DFT results

| crystal | space group | theory | result |
|---|---|---|---|
| orthorhombic lanthanum borate | - | DFT-HSE06 | net magnetic moment 0.00 μB/atom |
| cadmium sulfide | C2/m | r²SCAN+rVV10 | energy above competing phases 52 meV/atom |
| GdNi4Al(110) | Cmmm | DFT-r2SCAN | surface energy 1.86 J/m2 |
| Cs5Rb10Cu15SbO4(AsO4)9 | Cm | DFT-HSE06 | calculated band gap with spin-orbit coupling 3.23 eV |
| Fe2ReIn | Cmcm | DFT-r2SCAN | formation energy 0.06 eV/atom |
| Ag9Te4 | I4122 | r²SCAN+rVV10 | volume 22.8 Å³/atom |
| SbAs3O6 | P21 | r²SCAN+rVV10 | bulk modulus 23 GPa |
| GdBi6Ge5SbTe14 | Cm | DFT-HSE06 | calculated band gap 1.20 eV |